Ge(111) whose top-layer Ge atoms each carry one Br, etch step (*Ge)2GeBr2 + HBr(g) → (*Ge)GeBr3 + *GeH (HBr breaking the Ge-Ge back bond; once the site has reacted with 1 Br2), 1.25 nm² cell; r2SCAN+rVV10 (remark: an adsorbed atom starts beneath the surface; includes the strain of a crowded layer; other bonds change too; the saddle covers only a later part of the step); Ge-Br separation at the saddle point (bond formed in the reaction) 2.63 Å; Ge-H separation at the saddle point (bond formed in the reaction) 1.69 Å; Br-H separation at the saddle point (bond broken in the reaction) 1.92 Å; Ge···Ge separation in the transition state, a bond that is broken 5.88 Å; lower-bound estimate of the imaginary harmonic frequency at the transition state 154 cm^-1